Computed values

With r2SCAN, we obtain for the point defect Si_i in orthorhombic InGaN2 (space group No. 26) a relaxation volume Ω_rel of an interstitial silicon atom of 27.6 Å^3 and a M_tot(host cell + one Si atom) − M_tot(host cell) of 0.00 μ_B. With r2SCAN, we obtain for the point defect Si_i in cubic Y3AlN (space group No. 221) a relaxation volume Ω_rel of an interstitial silicon atom of 19.3 Å^3 and a M_tot(host cell + one Si atom) − M_tot(host cell) of 0.00 μ_B.